Calculated properties

ordered Cd$_{0.75}$Hg$_{0.25}$Te in No. 156 by PBEsol → ρ 6.337 g/cc, average nearest-neighbor distance ⟨d$_{NN}$⟩ 2.813 Å, unit cell dimension a 4.590 Å, c lattice constant 15.05 Å, mean distance d$_{avg}$ of the 4 nearest atoms from the Te site 2.815 Å
AuAgZn$_{2}$ in No. 123 by PBEsol → ρ 11.89 g/cc, average nearest-neighbor distance ⟨d$_{NN}$⟩ 2.711 Å, unit cell dimension a 4.257 Å, c lattice constant 3.357 Å, mean distance d$_{avg}$ of the 12 nearest atoms from the Zn site 2.810 Å
GeHfO$_{4}$ in No. 216 by PBEsol → ρ 3.392 g/cc, mean distance d$_{avg}$ of the 4 nearest atoms from the Hf site 1.933 Å
HgSnSTe in No. 123 by r2SCAN → ρ 7.426 g/cc, average nearest-neighbor distance ⟨d$_{NN}$⟩ 2.845 Å, unit cell dimension a 4.339 Å, c lattice constant 5.690 Å, mean distance d$_{avg}$ of the 6 nearest atoms from the Hg site 2.994 Å
ordered In$_{0.5}$GaAl$_{0.5}$S$_{3}$ in No. 146 by PBEsol → ρ 4.214 g/cc, average nearest-neighbor distance ⟨d$_{NN}$⟩ 2.403 Å, unit cell dimension a 6.216 Å, c lattice constant 16.73 Å, mean distance d$_{avg}$ of the 4 nearest atoms from the S site 2.489 Å
MgCr$_{4}$O$_{8}$ in No. 216, biaxially strained by +0.5% in the (001) plane by PBE → ρ 4.109 g/cc, average nearest-neighbor distance ⟨d$_{NN}$⟩ 1.949 Å, smallest first-neighbour distance of oxygen 1.928 Å, longest O–neighbour distance in the first coordination sphere 2.009 Å, perpendicular strain ε$_{⊥}$ along the (001) normal -0.537 %
PbHgSeTe in No. 156 by PBEsol → ρ 7.110 g/cc, average nearest-neighbor distance ⟨d$_{NN}$⟩ 2.810 Å, unit cell dimension a 4.378 Å, c lattice constant 8.642 Å, mean distance d$_{avg}$ of the 4 nearest atoms from the Pb site 3.088 Å
ordered GaSe$_{0.25}$S$_{0.75}$ in No. 6 by PBEsol → ρ 4.139 g/cc, average nearest-neighbor distance ⟨d$_{NN}$⟩ 2.338 Å, unit cell dimension a 5.307 Å, b 3.675 Å, c lattice constant 9.342 Å, β (conventional cell) 90.77 deg
Hf2NbC3 in P-3m1 by PBE → ρ 11.09 g/cc, average nearest-neighbor distance ⟨d$_{NN}$⟩ 2.287 Å, unit cell dimension a 3.248 Å, c lattice constant 7.963 Å, mean distance d$_{avg}$ of the 6 nearest atoms from the Hf site 2.314 Å
B1 NbC, biaxially strained by +0.8% in the (001) plane by PBEsol → ρ 7.814 g/cc, average nearest-neighbor distance ⟨d$_{NN}$⟩ 2.218 Å, smallest first-neighbour distance of niobium 2.218 Å, longest Nb–neighbour distance in the first coordination sphere 2.242 Å, perpendicular strain ε$_{⊥}$ along the (001) normal -0.273 %; vs experiment: unstrained NbC (Fm-3m): density 7.6 g/cm³ (given as specific gravity)
ZnWO$_{4}$ in No. 216 by PBEsol → ρ 3.348 g/cc, average nearest-neighbor distance ⟨d$_{NN}$⟩ 1.803 Å, unit cell dimension a 8.534 Å, mean distance d$_{avg}$ of the 4 nearest atoms from the W site 1.781 Å; vs experiment: ZnWO4 (P2/c): density 7.87 g/cm³
KLuIrO$_{4}$ in No. 107 by PBEsol → ρ 8.807 g/cc, average nearest-neighbor distance ⟨d$_{NN}$⟩ 2.058 Å, unit cell dimension a 3.850 Å, c lattice constant 11.96 Å, avg. 1NN shell distance (Lu site) 2.074 Å
Pd$_{3}$PtGe$_{2}$V$_{2}$ in No. 6 by PBEsol → ρ 11.05 g/cc, average nearest-neighbor distance ⟨d$_{NN}$⟩ 2.594 Å, unit cell dimension a 4.565 Å, b 4.405 Å, c lattice constant 5.693 Å, β (conventional cell) 91.02 deg
K$_{2}$NiF$_{6}$ in No. 225 by PBE → ρ 2.942 g/cc, average nearest-neighbor distance ⟨d$_{NN}$⟩ 2.061 Å, unit cell dimension a 8.274 Å, mean distance d$_{avg}$ of the 12 nearest atoms from the K site 2.937 Å; vs experiment: a = 8.11 Å (cubic)
Pd$_{3}$Bi$_{2}$O$_{2}$ in No. 166 by PBEsol → ρ 9.755 g/cc, average nearest-neighbor distance ⟨d$_{NN}$⟩ 2.275 Å, unit cell dimension a 5.917 Å, c lattice constant 12.96 Å, mean distance d$_{avg}$ of the 3 nearest atoms from the O site 2.043 Å
La$_{3}$Y$_{3}$TaNbS$_{14}$ in No. 1 by PBEsol → ρ 4.705 g/cc, average nearest-neighbor distance ⟨d$_{NN}$⟩ 2.532 Å, unit cell dimension a 7.719 Å, b 7.741 Å, c lattice constant 8.937 Å, avg. 1NN shell distance (S site) 2.631 Å